Simulation summary

With r²SCAN with HSE06 band edges, we obtain for an Ag-on-Zn antisite in wurtzite-kesterite Ag2ZnSiS4 (remark: further charges may be stable) a (0/-) CTL above the VBM of 0.72 eV and a (0/-) CTL below the CBM of 2.23 eV.
With RPA+ on HSE06's orbitals, we obtain for interstitial Si (Si_i) diffusion in aluminium oxide (Al2O3) (corundum, q = 0) (remark: this method missed its lab check) an Em in the (0 0 1) plane of 2.15 eV.
Calculations on a (010)-oriented surface of V2PdPt3 intermetallic (Pmm2) (outermost layer VPt2, subsurface VPdPt) with r2SCAN yield a work function Φ of 4.70 eV.
With r²SCAN+rVV10 with HSE06 band edges, we obtain for a vacancy on the C sublattice in Sc2CF2 (P-3m1) (under the most favorable growth conditions for the defect) (remark: further charges may be stable) an energy of defect formation with the Fermi level at the gap centre of -0.77 eV.